Simulation summary

SnGeO4 [I-4m2], -4.5% biaxial strain in the (100) plane by DFT-PBEsol → strain energy 55.68 meV atom⁻¹, avg. in-plane stress (+ = tension) -17.31 GPa
MgO2Zn [#156], biaxially strained by +1.5% in the (0001) plane by DFT (LDA) → strain energy 3.177 meV atom⁻¹, avg. in-plane stress (+ = tension) 2.583 GPa